DFT results

| Formula | Space group | System | Functional | Result |
|---|---|---|---|---|
| orthorhombic GeSiW<sub>2</sub> | Cmmm | - | rSCAN | electronic DOS in a window of about ±0.2 eV centered on the Fermi energy 0.621 states/eV per atom; ⟨v<sub>F</sub>⟩ 6.901 10⁵ m/s |
| hexagonal Al<sub>3</sub>Hf<sub>2</sub>Nb<sub>2</sub> | P6/mmm | lattice fixed to that of Hf<sub>2</sub>Zr<sub>2</sub>Al<sub>3</sub> | r²SCAN | electronic DOS in a window of about ±0.2 eV centered on the Fermi energy 0.722 states/eV per atom |
| tetragonal Cu<sub>2</sub>MgTi | P4/mmm | - | PBEsol | electronic DOS in a window of about ±0.2 eV centered on the Fermi energy 0.665 states/eV per atom; ⟨v<sub>F</sub>⟩ 3.714 10⁵ m/s; electron spin polarization in an energy window around E<sub>F</sub> 21.39 %; Voigt–Reuss–Hill shear modulus 40.07 GPa; E<sub>VRH</sub> 105.8 GPa; elastic stiffness c11 117.0 GPa |
| cubic AuCs<sub>2</sub>F<sub>6</sub>Pb | Fm-3m | - | PBEsol | electronic DOS in a window of about ±0.2 eV centered on the Fermi energy 0.183 states/eV per atom; elastic stiffness c11 39.99 GPa; elastic stiffness c12 62.30 GPa; elastic stiffness c44 9.65 GPa |
| tetragonal AlCu<sub>3</sub>Ga<sub>2</sub> | P4/mmm | lattice fixed to that of Ni<sub>3</sub>Ga<sub>2</sub>Al | HSE06 | electronic DOS in a window of about ±0.2 eV centered on the Fermi energy 0.200 states/eV per atom |
| TiAl3-type Pd<sub>3</sub>Ta | - | uniaxially strained by +2.4% along [100] | WC | electronic DOS in a window of about ±0.2 eV centered on the Fermi energy 0.374 states/eV per atom; ⟨v<sub>F</sub>⟩ 5.150 10⁵ m/s |
| orthorhombic Ca<sub>2</sub>Ga<sub>4</sub>Sr | Immm | - | WC | electronic DOS in a window of about ±0.2 eV centered on the Fermi energy 0.598 states/eV per atom |
| hexagonal NbRuSi | P-6m2 | +1% (10-10) biaxial strain | PBEsol | electronic DOS in a window of about ±0.2 eV centered on the Fermi energy 0.529 states/eV per atom; ⟨v<sub>F</sub>⟩ 5.305 10⁵ m/s; E(ε) − E(0) 3.464 meV per atom; mean in-plane stress (negative in compression) 3.737 GPa |